Calculated properties

[LDA] ordered Sn0.375Si0.125Ge0.5 (space group Pmm2, No. 25), Sn-site Sb (next to 2 Ge and 2 Sn), 1 in 12 (remark: doubtful: it includes the strain energy of another functional's geometry): substitutional energy = 0.46 eV
[PBEsol] MgPd6Ga8 (space group R-3, No. 148) (remark: without LO-TO splitting): ω_max(Γ) = 324 cm⁻¹
[LDA] CaNiGa6 (space group P4/mmm, No. 123): mean density of states in a window of roughly ±0.4 eV centred on EF = 0.278 states/eV per atom
[mTASK] ordered Mg0.2Cd0.8O(100) slab (space group I-4, No. 82), 3.9 Å film: E_vac − E_VBM = 5.44 eV
[HISS] Mg2Sc2MnS6, slab cut parallel to the (110) plane, about 10 Å thick (on the ordered crystal's own axes), with Te for the outermost S: largest local spin magnetic moment μ_spin = 4.493 μ_B
[PBEsol] HfTa3Mn8 (space group P3m1, No. 156), Mn-site Co (site 4 of 4), 4.17% Co: mean density of states in a window of roughly ±0.4 eV centred on EF = 1.368 states/eV per atom, DOS spin polarization near EF = 0.63 %, total magnetic moment per cell = 5.693 μ_B, largest local spin magnetic moment μ_spin = 0.594 μ_B
[PET-MAD-S 1.6 (machine-learned potential)] ScHfIr2(110) slab (space group P4/mmm, No. 123), 11.0 Å film: surface formation energy = 1.98 J/m^2
[LDA] Ag3SiTe4 (space group I-42m), I substituting for Te, 1 in 16: mean density of states in a window of roughly ±0.4 eV centred on EF = 0.456 states/eV per atom
[HSE06] Y4C5 (space group Pbam, No. 55): mean density of states in a window of roughly ±0.4 eV centred on EF = 0.275 states/eV per atom
[PBEsol] YbNi4As2(001) slab (space group P42/mnm, No. 136), 7.4 Å film: work function Φ = 4.32 eV
[r²SCAN+D3(BJ)-ATM] WV2O6 (space group P42/mnm, No. 136), vanadium-site As, 1 in 8: mean density of states in a window of roughly ±0.4 eV centred on EF = 0.279 states/eV per atom, DOS spin polarization near EF = 98.93 %, total magnetic moment per cell = 14 μ_B, largest local spin magnetic moment μ_spin = 1.687 μ_B
[HSE06] SrYCr2O8 (space group I-4m2): mean density of states in a window of roughly ±0.4 eV centred on EF = 0.043 states/eV per atom, DOS spin polarization near EF = 73.16 %, largest local spin magnetic moment μ_spin = 0.799 μ_B